Formula & Symmetry & System & Theory & Remark & Energy relative to the P4mm structure [meV/atom] \\
\hline
Ba2O6TiZr & No. 99 & relaxed from the Cm phase & r²SCAN & doubtful: it includes the strain energy of another functional's geometry & -0.01 \\
2H-CuInO2 & P63/mmc & - & PW91 & doubtful: it includes the strain energy of another functional's geometry & -441.9 \\
cubic O3PbTi & No. 221 & optimized from Pm-3m input geometry & PBE & - & 43.78 \\
HfO3Sr & No. 160 & - & SCAN & doubtful: it includes the strain energy of another functional's geometry & -0.03 \\